Simulation summary

With DFT-PBE, we obtain for Y2ScInN4 [R-3m] a ΔE_f of -1.24 eV per atom.

With MACE-MPA-0 (machine-learned potential), we obtain for a two-dimensional crystal of W2Mo2Se6TeS a ΔE_f of -0.61 eV per atom.

With DFT-PBEsol, we obtain for Na6SO5 [P3] a ΔE_f of -1.07 eV per atom.

Calculations on CuSnO2 [P4mm] with rev-vdW-DF2 yield a ΔE_f of -0.96 eV per atom.

With PW91, we obtain for yavapaiite-type BaMoP2O8 a ΔE_f of -2.36 eV per atom.

Calculations on PtNiGe [Pmmn] with DFT-PBEsol yield a ΔE_f of -0.31 eV per atom.

With PBE+D3(BJ), we obtain for a sheet of Bi2In2As3Br3 [Cm] (1 layer) a ΔE_f of -0.30 eV per atom.

Calculations on GeSb2Te4 [R3m] with optB86b-vdW (remark: doubtful: it includes the strain energy of another functional's geometry) yield a ΔE_f of -0.11 eV per atom. In the lab, GeSb2Te4 (phase not stated) shows a formation enthalpy of -92 kJ/mol.

Calculations on Fe5ZnO8 [F-43m] with DFT-PBEsol (remark: not the ground state) yield a ΔE_f of -1.30 eV per atom.

Calculations on AlCu [R-3m] with PBE+rVV10L (remark: doubtful: it includes the strain energy of another functional's geometry) yield a ΔE_f of -0.11 eV per atom. In the lab, AlCu (η2, C2/m) shows a formation enthalpy of -39.9 kJ/mol.

With rev-vdW-DF2, we obtain for a sheet of BN [P-6m2] (1 layer) a ΔE_f of -1.30 eV per atom.

Calculations on stishovite (SiO2) [P42/mnm] with LAK (remark: doubtful: it includes the strain energy of another functional's geometry) yield a ΔE_f of -2.84 eV per atom. In the lab, SiO2 (P42/mnm) shows a formation enthalpy of -874.4 kJ/mol (stishovite, 298 K).

Calculations on InGaAl4N6 [Cm] with PET-MAD-S 1.6 (machine-learned potential) yield a ΔE_f of -1.19 eV per atom.

Calculations on a two-dimensional crystal of ordered In0.25Ga0.75Se with PBE+D3(BJ) (remark: doubtful: it includes the strain energy of another functional's geometry) yield a ΔE_f of -0.47 eV per atom.

Calculations on NiAuCu2In2 [P3m1] with DFT (LDA) (remark: doubtful: it includes the strain energy of another functional's geometry) yield a ΔE_f of -0.03 eV per atom.

With SevenNet-l3i5 (machine-learned potential), we obtain for CdHg4ZnSe3Te3 [Cm] a ΔE_f of -0.29 eV per atom.